{"formula": "monoclinic Ag₃ZrBr₂Cl₆", "sg": "C2/m", "xc": "r2SCAN+rVV10", "unscreened plasma energy of the conduction electrons [eV]": 1.29, "minimum Drude plasma frequency over polarization directions [eV]": 1.00, "position of the lowest plasmon resonance [eV]": 0.94, "extent of the optically clear region above the plasmon energy [eV]": 0.06, "solar absorptance of an opaque sample [%]": 86, "fraction of daylight transmitted by a 10-nm-thick film [%]": 91}
{"formula": "cubic intermetallic Tm₅Mg₂₄", "sg": "I4̄3m", "xc": "r²SCAN", "unscreened plasma energy of the conduction electrons [eV]": 2.95, "position of the lowest plasmon resonance [eV]": 11.38, "quasi-static Q_LSPR (−ε1/ε2) at 633 nm": 1.2, "solar absorptance of an opaque sample [%]": 25, "fraction of daylight transmitted by a 10-nm-thick film [%]": 26, "mean imaginary dielectric constant ε₂ due to interband transitions at wavelengths of 800 to 2500 nm": 58}
{"formula": "hexagonal Ca₅Ir₁₉P₁₂ (calcium iridium phosphide)", "sg": "P6̄2m", "xc": "r²SCAN", "unscreened plasma energy of the conduction electrons [eV]": 1.18, "minimum Drude plasma frequency over polarization directions [eV]": 0.94, "position of the lowest plasmon resonance [eV]": 21.84, "solar absorptance of an opaque sample [%]": 51, "fraction of daylight transmitted by a 10-nm-thick film [%]": 25, "hyperbolic bandwidth [eV]": 0.00}
{"formula": "orthorhombic TmAlGe (thulium aluminum germanide)", "sg": "Cmcm", "xc": "r²SCAN", "unscreened plasma energy of the conduction electrons [eV]": 4.34, "minimum Drude plasma frequency over polarization directions [eV]": 3.53, "position of the lowest plasmon resonance [eV]": 15.93, "solar absorptance of an opaque sample [%]": 45, "fraction of daylight transmitted by a 10-nm-thick film [%]": 21, "hyperbolic bandwidth [eV]": 0.00}
{"formula": "cubic Laves phase YAl₂", "xc": "r²SCAN", "unscreened plasma energy of the conduction electrons [eV]": 3.74, "position of the lowest plasmon resonance [eV]": 14.54, "solar absorptance of an opaque sample [%]": 41, "fraction of daylight transmitted by a 10-nm-thick film [%]": 14, "mean imaginary dielectric constant ε₂ due to interband transitions at wavelengths of 800 to 2500 nm": 30}
{"formula": "monoclinic Mo₂SbSe₂", "sg": "P2₁/m", "xc": "r²SCAN", "unscreened plasma energy of the conduction electrons [eV]": 2.48, "minimum Drude plasma frequency over polarization directions [eV]": 1.19, "position of the lowest plasmon resonance [eV]": 21.05, "solar absorptance of an opaque sample [%]": 57, "fraction of daylight transmitted by a 10-nm-thick film [%]": 28, "hyperbolic bandwidth [eV]": 0.14}
{"formula": "tetragonal intermetallic Pd₁₂AgSn₃", "sg": "P4/mmm", "xc": "r²SCAN", "unscreened plasma energy of the conduction electrons [eV]": 2.99, "minimum Drude plasma frequency over polarization directions [eV]": 2.65, "quasi-static Q_LSPR (−ε1/ε2) at 633 nm": 0.39, "solar absorptance of an opaque sample [%]": 35, "fraction of daylight transmitted by a 10-nm-thick film [%]": 20, "hyperbolic bandwidth [eV]": 0.00}
{"formula": "tetragonal intermetallic Mn₃Co", "sg": "P4/mmm", "xc": "r²SCAN", "unscreened plasma energy of the conduction electrons [eV]": 3.65, "minimum Drude plasma frequency over polarization directions [eV]": 3.52, "position of the lowest plasmon resonance [eV]": 14.71, "solar absorptance of an opaque sample [%]": 46, "fraction of daylight transmitted by a 10-nm-thick film [%]": 16, "hyperbolic bandwidth [eV]": 0.00}
{"formula": "tetragonal Ni₅GeSb", "sg": "P4/mmm", "xc": "r²SCAN", "unscreened plasma energy of the conduction electrons [eV]": 3.62, "minimum Drude plasma frequency over polarization directions [eV]": 3.52, "position of the lowest plasmon resonance [eV]": 16.95, "quasi-static Q_LSPR (−ε1/ε2) at 633 nm": 0.21, "solar absorptance of an opaque sample [%]": 40, "fraction of daylight transmitted by a 10-nm-thick film [%]": 28}
{"formula": "orthorhombic intermetallic Y₃MgAu₃In₂", "sg": "Amm2", "xc": "r²SCAN", "unscreened plasma energy of the conduction electrons [eV]": 3.61, "minimum Drude plasma frequency over polarization directions [eV]": 2.34, "position of the lowest plasmon resonance [eV]": 11.28, "quasi-static Q_LSPR (−ε1/ε2) at 633 nm": 0.22, "solar absorptance of an opaque sample [%]": 42, "fraction of daylight transmitted by a 10-nm-thick film [%]": 25}
{"formula": "Ca2Pd5Au12", "sg": "R-3m", "xc": "r²SCAN", "unscreened plasma energy of the conduction electrons [eV]": 4.52, "minimum Drude plasma frequency over polarization directions [eV]": 4.06, "quasi-static Q_LSPR (−ε1/ε2) at 633 nm": 0.29, "solar absorptance of an opaque sample [%]": 39, "fraction of daylight transmitted by a 10-nm-thick film [%]": 29, "hyperbolic bandwidth [eV]": 0.00}
{"formula": "cubic intermetallic ZrPdAgAl", "sg": "F4̄3m", "xc": "r²SCAN", "unscreened plasma energy of the conduction electrons [eV]": 3.88, "position of the lowest plasmon resonance [eV]": 13.45, "interband absorption edge [eV]": 0.37, "solar absorptance of an opaque sample [%]": 49, "fraction of daylight transmitted by a 10-nm-thick film [%]": 33, "mean imaginary dielectric constant ε₂ due to interband transitions at wavelengths of 800 to 2500 nm": 28}
{"formula": "monoclinic CaPtSi (calcium platinum silicide)", "sg": "P2₁/c", "xc": "r²SCAN", "unscreened plasma energy of the conduction electrons [eV]": 2.68, "minimum Drude plasma frequency over polarization directions [eV]": 2.04, "position of the lowest plasmon resonance [eV]": 14.53, "quasi-static Q_LSPR (−ε1/ε2) at 633 nm": 0.10, "solar absorptance of an opaque sample [%]": 47, "fraction of daylight transmitted by a 10-nm-thick film [%]": 28}
{"formula": "orthorhombic PdPtAuTe₄ (palladium platinum gold telluride)", "sg": "Imma", "xc": "r2SCAN+rVV10", "unscreened plasma energy of the conduction electrons [eV]": 2.51, "minimum Drude plasma frequency over polarization directions [eV]": 2.38, "position of the lowest plasmon resonance [eV]": 16.88, "solar absorptance of an opaque sample [%]": 47, "fraction of daylight transmitted by a 10-nm-thick film [%]": 29, "hyperbolic bandwidth [eV]": 0.00}
{"formula": "tetragonal intermetallic SrCu₄Al₈", "sg": "I4/mmm", "xc": "r²SCAN", "unscreened plasma energy of the conduction electrons [eV]": 4.66, "minimum Drude plasma frequency over polarization directions [eV]": 4.60, "position of the lowest plasmon resonance [eV]": 15.33, "quasi-static Q_LSPR (−ε1/ε2) at 633 nm": 0.15, "solar absorptance of an opaque sample [%]": 32, "fraction of daylight transmitted by a 10-nm-thick film [%]": 11}
{"formula": "hexagonal intermetallic Zr₅ZnSn₃", "sg": "P6₃/mcm", "xc": "r²SCAN", "unscreened plasma energy of the conduction electrons [eV]": 2.78, "minimum Drude plasma frequency over polarization directions [eV]": 1.90, "position of the lowest plasmon resonance [eV]": 16.57, "solar absorptance of an opaque sample [%]": 49, "fraction of daylight transmitted by a 10-nm-thick film [%]": 27, "hyperbolic bandwidth [eV]": 0.00}
{"formula": "monoclinic intermetallic LaNi₃AuGa", "sg": "P2/m", "xc": "r²SCAN", "unscreened plasma energy of the conduction electrons [eV]": 4.08, "minimum Drude plasma frequency over polarization directions [eV]": 3.37, "position of the lowest plasmon resonance [eV]": 13.22, "quasi-static Q_LSPR (−ε1/ε2) at 633 nm": 0.35, "solar absorptance of an opaque sample [%]": 37, "fraction of daylight transmitted by a 10-nm-thick film [%]": 26}
{"formula": "V2PdGa", "sg": "P4/mmm", "xc": "r²SCAN", "unscreened plasma energy of the conduction electrons [eV]": 4.29, "minimum Drude plasma frequency over polarization directions [eV]": 3.96, "position of the lowest plasmon resonance [eV]": 15.23, "solar absorptance of an opaque sample [%]": 44, "fraction of daylight transmitted by a 10-nm-thick film [%]": 19, "hyperbolic bandwidth [eV]": 0.00}
{"formula": "monoclinic Sr₂AgGe (strontium silver germanide)", "sg": "P2₁/m", "xc": "r²SCAN", "unscreened plasma energy of the conduction electrons [eV]": 2.32, "minimum Drude plasma frequency over polarization directions [eV]": 1.56, "position of the lowest plasmon resonance [eV]": 10.85, "quasi-static Q_LSPR (−ε1/ε2) at 633 nm": 0.17, "solar absorptance of an opaque sample [%]": 53, "fraction of daylight transmitted by a 10-nm-thick film [%]": 38}
{"formula": "monoclinic Sc₂MgHfAs₄ (scandium magnesium hafnium arsenide)", "sg": "P2/m", "xc": "r²SCAN", "unscreened plasma energy of the conduction electrons [eV]": 2.18, "minimum Drude plasma frequency over polarization directions [eV]": 2.12, "position of the lowest plasmon resonance [eV]": 17.69, "solar absorptance of an opaque sample [%]": 57, "fraction of daylight transmitted by a 10-nm-thick film [%]": 28, "hyperbolic bandwidth [eV]": 0.00}
{"formula": "Y2Ni4Ge3P", "sg": "P4mm", "xc": "r²SCAN", "unscreened plasma energy of the conduction electrons [eV]": 4.56, "minimum Drude plasma frequency over polarization directions [eV]": 4.02, "position of the lowest plasmon resonance [eV]": 17.28, "solar absorptance of an opaque sample [%]": 46, "fraction of daylight transmitted by a 10-nm-thick film [%]": 36, "hyperbolic bandwidth [eV]": 0.00}
{"formula": "tetragonal La₂Rh₅Sb₂ (lanthanum rhodium antimonide)", "sg": "P4/mmm", "xc": "r²SCAN", "unscreened plasma energy of the conduction electrons [eV]": 3.25, "position of the lowest plasmon resonance [eV]": 12.01, "quasi-static Q_LSPR (−ε1/ε2) at 633 nm": 0.18, "solar absorptance of an opaque sample [%]": 41, "fraction of daylight transmitted by a 10-nm-thick film [%]": 28, "hyperbolic bandwidth [eV]": 0.00}
{"formula": "monoclinic La₃Al₂Si₄ (lanthanum aluminum silicide)", "sg": "C2/m", "xc": "r²SCAN", "unscreened plasma energy of the conduction electrons [eV]": 3.88, "minimum Drude plasma frequency over polarization directions [eV]": 3.21, "position of the lowest plasmon resonance [eV]": 13.89, "quasi-static Q_LSPR (−ε1/ε2) at 633 nm": 0.41, "solar absorptance of an opaque sample [%]": 41, "fraction of daylight transmitted by a 10-nm-thick film [%]": 36}
{"formula": "hexagonal Sc₃Ru₃Ge₂P", "sg": "P6̄2m", "xc": "r²SCAN", "unscreened plasma energy of the conduction electrons [eV]": 3.95, "minimum Drude plasma frequency over polarization directions [eV]": 1.00, "position of the lowest plasmon resonance [eV]": 19.02, "solar absorptance of an opaque sample [%]": 47, "fraction of daylight transmitted by a 10-nm-thick film [%]": 24, "hyperbolic bandwidth [eV]": 0.70}
{"formula": "Y3Sc5S8", "sg": "R-3m", "xc": "r²SCAN", "unscreened plasma energy of the conduction electrons [eV]": 6.04, "position of the lowest plasmon resonance [eV]": 2.92, "extent of the optically clear region above the plasmon energy [eV]": 0.00, "quasi-static Q_LSPR (−ε1/ε2) at 633 nm": 3.3, "solar absorptance of an opaque sample [%]": 25, "fraction of daylight transmitted by a 10-nm-thick film [%]": 78}
{"formula": "SrIn3", "sg": "Cmcm", "xc": "r²SCAN", "unscreened plasma energy of the conduction electrons [eV]": 4.89, "minimum Drude plasma frequency over polarization directions [eV]": 1.78, "position of the lowest plasmon resonance [eV]": 10.82, "quasi-static Q_LSPR (−ε1/ε2) at 633 nm": 0.55, "solar absorptance of an opaque sample [%]": 31, "fraction of daylight transmitted by a 10-nm-thick film [%]": 22}
{"formula": "AuSc4Se2S", "sg": "P2/m", "xc": "r²SCAN", "unscreened plasma energy of the conduction electrons [eV]": 3.02, "minimum Drude plasma frequency over polarization directions [eV]": 2.53, "position of the lowest plasmon resonance [eV]": 16.72, "quasi-static Q_LSPR (−ε1/ε2) at 633 nm": 0.02, "solar absorptance of an opaque sample [%]": 51, "fraction of daylight transmitted by a 10-nm-thick film [%]": 41}
{"formula": "tetragonal intermetallic Mg₂Ga₃", "sg": "P4/mbm", "xc": "r²SCAN", "unscreened plasma energy of the conduction electrons [eV]": 7.68, "minimum Drude plasma frequency over polarization directions [eV]": 7.43, "position of the lowest plasmon resonance [eV]": 13.35, "quasi-static Q_LSPR (−ε1/ε2) at 633 nm": 0.49, "solar absorptance of an opaque sample [%]": 22, "fraction of daylight transmitted by a 10-nm-thick film [%]": 10}
{"formula": "tetragonal intermetallic Sr₄YZn₅", "sg": "P4/mmm", "xc": "r²SCAN", "unscreened plasma energy of the conduction electrons [eV]": 4.23, "minimum Drude plasma frequency over polarization directions [eV]": 3.37, "position of the lowest plasmon resonance [eV]": 10.83, "quasi-static Q_LSPR (−ε1/ε2) at 633 nm": 0.46, "solar absorptance of an opaque sample [%]": 35, "fraction of daylight transmitted by a 10-nm-thick film [%]": 37}
{"formula": "tetragonal intermetallic Mg₂AuIn₂", "sg": "I4/mmm", "xc": "r²SCAN", "unscreened plasma energy of the conduction electrons [eV]": 8.53, "minimum Drude plasma frequency over polarization directions [eV]": 7.96, "position of the lowest plasmon resonance [eV]": 10.41, "quasi-static Q_LSPR (−ε1/ε2) at 633 nm": 2.6, "solar absorptance of an opaque sample [%]": 12, "fraction of daylight transmitted by a 10-nm-thick film [%]": 20}
{"formula": "tetragonal intermetallic Rh₃PdZn₄", "sg": "P4/mmm", "xc": "r²SCAN", "unscreened plasma energy of the conduction electrons [eV]": 5.97, "minimum Drude plasma frequency over polarization directions [eV]": 5.19, "position of the lowest plasmon resonance [eV]": 19.08, "quasi-static Q_LSPR (−ε1/ε2) at 633 nm": 0.15, "solar absorptance of an opaque sample [%]": 37, "fraction of daylight transmitted by a 10-nm-thick film [%]": 28}
{"formula": "hexagonal intermetallic LuPtIn", "sg": "P6̄2m", "xc": "r²SCAN", "unscreened plasma energy of the conduction electrons [eV]": 4.18, "minimum Drude plasma frequency over polarization directions [eV]": 3.40, "solar absorptance of an opaque sample [%]": 45, "fraction of daylight transmitted by a 10-nm-thick film [%]": 26, "mean imaginary dielectric constant ε₂ due to interband transitions at wavelengths of 800 to 2500 nm": 24}